Calculated properties

B8 Ca1 O16 Sr3 (P1) by GW (G0W0@r²SCAN) -> calculated E_g 9.70 eV
Ac1 F4 K1 (P4/mmm) by r2SCAN meta-GGA -> calculated E_g 7.28 eV